Q: What does DFT-r2SCAN give for Zn2P2S7 [#5]?
A: The rms displacement along one axis at 298 K (Zn) is 0.118 Å, the rms displacement along one axis at 298 K (P) is 0.094 Å and the rms displacement along one axis at 298 K (S) is 0.112 Å.

Task: estimate the DFT-r2SCAN result for Nb6CoRu [Pm-3].
Answer: Curie Weiss temperature -226 K

Task: estimate the r²SCAN+rVV10 result for Np(HPO3)2 [P-3m1].
Answer: electrons per atom (filled shells, P 3p) 1.4, band centre from the valence band top (filled shells, P 3p) -6.59 eV, electrons per atom (filled shells, O 2p) 4.9 and band centre from the valence band top (filled shells, O 2p) -4.05 eV

Task: estimate the r²SCAN+rVV10 result for the 189Os Mössbauer spectrum of Th4OsRhTe2 [P2/m].
Answer: quadrupole coupling (Os) -10.60 mm/s, field gradient Vzz (Os) -14.9 ×10²¹ V/m² and field gradient's asymmetry (Os) 0.10

Q: What does DFT-r2SCAN give for TbBi2O4I [#123] (remark: 4f levels left out)?
A: The calculated band gap with spin-orbit coupling is 1.33 eV and the calculated least direct gap with spin-orbit coupling is 1.54 eV.

Task: estimate the DFT-r2SCAN result for PuNF [R-3m].
Answer: net magnetic moment 1.3 μB/atom

Q: What does r²SCAN with HSE06 band edges give for a Nb_Zr center in NASICON-type RbZr2(PO4)3 (in the growth environment that most promotes this defect)?
A: The formation energy with Fermi level in mid gap is -0.49 eV.

Q: What does r²SCAN with spin–orbit coupling give for holes in AuSb2S2 [P21/m] (remark: The undoped crystal's own electrons and holes change the coefficient by 10 μV/K or more up to 10²¹ per cm³ at 300 K, up to 10²¹ at 600 K and up to 10²¹ at 900 K, and the second set's often at heavier doping and lower temperature too. Those values hang on the overlap, and on giving electrons and holes the same relaxation time. r2SCAN can close a real gap. HSE06 gives these bands no gap)?
A: The highest power factor over relaxation time (600 K) is 0.17 ×10¹⁰ W/(m K² s) and the highest power factor over relaxation time (900 K) is 0.32 ×10¹⁰ W/(m K² s).